DFT results

MnNbTe5 (space group P21/m) was studied in r2SCAN+rVV10, where its Mn 3d orbital occupancy per atom equals 5.5, its EF-referenced center of mass of the occupied Mn 3d partial DOS equals -3.48 eV, its Nb 4d orbital occupancy per atom equals 4.3, its EF-referenced center of mass of the occupied Nb 4d partial DOS equals -2.98 eV, its Te 5s orbital occupancy per atom equals 1.9 and its EF-referenced center of mass of the occupied Te 5s partial DOS equals -11.56 eV.

Within r2SCAN+rVV10, triclinic C4H7Al3FN2O12P3 (space group P-1, #2) is found to have an O 2p orbital occupancy per atom of 5.1, a centroid of the occupied O 2p PDOS (E_VBM = 0) of -3.01 eV, a N 2p orbital occupancy per atom of 3.2, a centroid of the occupied N 2p PDOS (E_VBM = 0) of -5.54 eV, a H 1s orbital occupancy per atom of 0.6 and a centroid of the occupied H 1s PDOS (E_VBM = 0) of -5.73 eV.

Within r2SCAN+rVV10, In3SbSe6 (space group P21/m) is found to have an In 5s orbital occupancy per atom of 1.0, a centroid of the occupied In 5s PDOS (E_VBM = 0) of -5.85 eV, an In 5p orbital occupancy per atom of 1.6, a Sb 5s orbital occupancy per atom of 1.9, a centroid of the occupied Sb 5s PDOS (E_VBM = 0) of -8.40 eV and a Sb 5p orbital occupancy per atom of 2.4.

tetragonal Ir9NiRu2 (space group P4/mmm, #123) was studied in r²SCAN, where its Ni 3d orbital occupancy per atom equals 8.8, its EF-referenced center of mass of the occupied Ni 3d partial DOS equals -2.14 eV, its Ru 4d orbital occupancy per atom equals 7.2, its EF-referenced center of mass of the occupied Ru 4d partial DOS equals -3.52 eV, its Ir 5d orbital occupancy per atom equals 7.8 and its EF-referenced center of mass of the occupied Ir 5d partial DOS equals -3.91 eV.

Ca2Rh4AlSi3 (space group P-4m2) was studied in r²SCAN, where its Rh 4d orbital occupancy per atom equals 8.5, its EF-referenced center of mass of the occupied Rh 4d partial DOS equals -3.16 eV, its Al 3p orbital occupancy per atom equals 2.1, its EF-referenced center of mass of the occupied Al 3p partial DOS equals -3.77 eV, its Si 3p orbital occupancy per atom equals 2.9 and its EF-referenced center of mass of the occupied Si 3p partial DOS equals -3.79 eV.

hexagonal C2GeNb4Sn (space group P-6m2, #187) was studied in r²SCAN, where its Ge 4s orbital occupancy per atom equals 1.4, its EF-referenced center of mass of the occupied Ge 4s partial DOS equals -8.98 eV, its Ge 4p orbital occupancy per atom equals 2.8, its EF-referenced center of mass of the occupied Ge 4p partial DOS equals -3.16 eV, its C 2p orbital occupancy per atom equals 3.2 and its EF-referenced center of mass of the occupied C 2p partial DOS equals -4.69 eV.

monoclinic CoSe4V (space group Cm, #8) was studied in r2SCAN+rVV10, where its Co 3d orbital occupancy per atom equals 7.7, its EF-referenced center of mass of the occupied Co 3d partial DOS equals -2.25 eV, its V 3d orbital occupancy per atom equals 3.8, its EF-referenced center of mass of the occupied V 3d partial DOS equals -2.68 eV, its Se 4p orbital occupancy per atom equals 4.3 and its EF-referenced center of mass of the occupied Se 4p partial DOS equals -3.59 eV.

Within r²SCAN, orthorhombic BaEuNaO9Si3 (space group P2_12_12_1, #19) is found to have a Si 3p orbital occupancy per atom of 0.9, a centroid of the occupied Si 3p PDOS (E_VBM = 0) of -4.48 eV, an O 2p orbital occupancy per atom of 5.1 and a centroid of the occupied O 2p PDOS (E_VBM = 0) of -2.69 eV.

orthorhombic C4H6N2O (space group Fdd2, #43) was studied in r2SCAN+rVV10, where its N 2p orbital occupancy per atom equals 3.4 and its centroid of the occupied N 2p PDOS (E_VBM = 0) equals -6.25 eV.

monoclinic O12Re2Y5 (space group C2/m, #12) was studied in r²SCAN, where its Y 4d orbital occupancy per atom equals 1.2, its centroid of the occupied Y 4d PDOS (E_VBM = 0) equals -4.51 eV, its Re 5d orbital occupancy per atom equals 4.5, its centroid of the occupied Re 5d PDOS (E_VBM = 0) equals -5.13 eV, its O 2p orbital occupancy per atom equals 4.9 and its centroid of the occupied O 2p PDOS (E_VBM = 0) equals -4.41 eV.

Within r²SCAN, Ti6ZnSe2 (space group P-62m) is found to have a Ti 3d orbital occupancy per atom of 3.1, an EF-referenced center of mass of the occupied Ti 3d partial DOS of -1.62 eV, a Zn 3d orbital occupancy per atom of 9.9, an EF-referenced center of mass of the occupied Zn 3d partial DOS of -7.60 eV, a Se 4p orbital occupancy per atom of 4.5 and an EF-referenced center of mass of the occupied Se 4p partial DOS of -5.98 eV.

Within r²SCAN, Ru2Ir (space group Cm) is found to have a Ru 4d orbital occupancy per atom of 7.1, an EF-referenced center of mass of the occupied Ru 4d partial DOS of -3.41 eV, an Ir 5d orbital occupancy per atom of 7.8 and an EF-referenced center of mass of the occupied Ir 5d partial DOS of -4.15 eV.